First-principles data

formula; case; theory; remark; result
CH₃CH₂OH adsorbed on C₂H₅-precovered Ru(0001) with 4.9 C₂H₅ per nm²; lateral cell area: 1.02 nm²; optB88-vdW//rev-vdW-DF2; "the same calculation in rev-vdW-DF2 missed its lab check on clean surfaces; the layer has a lower arrangement that the search missed; the search may have missed a lower arrangement of the layer"; "adsorption energy ΔE_ads (exothermic negative) -0.70 eV; adsorption energy difference from the bare surface (positive if weaker) 0.18 eV"
SiCl4 adsorbed on Ru/Si-terminated CsCl-type RuSi(110) precovered with 16.5 Ru per nm²; lateral cell area: 0.97 nm²; rev-vdW-DF2; "this method missed its lab check on clean surfaces; the program warned about an electronic state"; adsorption energy ΔE_ads (exothermic negative) -0.69 eV